Compound & Space group & System & Theory & Remark & Result \\
\hline
MgYAl4 & Immm & - & r²SCAN+rVV10 & - & D(E) averaged from about 0.2 eV below to about 0.2 eV above EF 0.340 states/eV per atom \\
ZrTe2 & C2/m & (010) surface, 3.9 Å film & HSE06 & doubtful: this k-mesh is coarse for a metal & ionization potential (IP) 5.37 eV \\
PtHg & P4/mmm & (110) face, 16.8 Å film & HSE06 & - & calculated band gap 0.00 eV \\
CaSc4Pd5 & - & thin film exposing the (110) face, about 9 Å thick (on the ordered crystal's own axes) & HSE12s & - & E_vac − EF 3.39 eV \\
ZnRhF6 & R-3 & substitutional bismuth impurity at the rhodium site, 1 in 4 & r²SCAN+rVV10 & - & total magnetic moment per cell 4 μ_B; maximum local spin moment 0.732 μ_B \\
Sr2CdO3 & Imm2 & Ga substituting for Cd, 1 in 5 & PBEsol & - & unit-cell parameter a 3.595 Å; lattice constant b 14.67 Å; lattice constant c 3.605 Å; average nearest-neighbor distance at the 6-coordinate dopant site 2.169 Å; lattice volume change on a per-atom basis 2.073 % \\
Ca2HfO4 & Pbam & - & r²SCAN & - & ΔHf -3.60 eV per atom \\
Al3PSb2 & P3m1 & substitutional germanium impurity at the phosphorus site (site 2 of 2), 1 in 8 & r²SCAN & - & unit-cell parameter a 4.196 Å; lattice constant c 20.80 Å; average nearest-neighbor distance at the 4-coordinate dopant site 2.481 Å; lattice volume change on a per-atom basis 0.416 % \\